Calculated properties

r2SCAN+rVV10 gives Fm-3m ScSe(100) on P-3m1 Nd2O3(0001) (remark: this method failed a lab check: work of separation) an ideal work of separation (W_sep) of 1.14 J/m².
r2SCAN+rVV10 gives the cubic CdS (110)/tetragonal CuGaTe2 (110) interface (remark: this method missed its lab check) a CBO (CdS − CuGaTe2) of -0.78 eV.